DFT results

| formula | symmetry | case | theory | remark | aluminum-27 A-tensor principal value closest to zero [MHz] | ²⁷Al principal hyperfine constant A_ii (middle in magnitude) [MHz] | ²⁷Al principal hyperfine constant A_ii (largest in magnitude) [MHz] |
|---|---|---|---|---|---|---|---|
| α-Al2O3 | R-3c | Ca on Al's site next to Hf on Al's site, charge +2, spin 1, about C1 symmetry, nucleus: Al with 6 O at 1.79 to 2.20 Å, 2.2 Å from the atom with the most spin | HSE06 | the isotropic part lacks core polarization | -10.7 | -11.3 | -11.6 |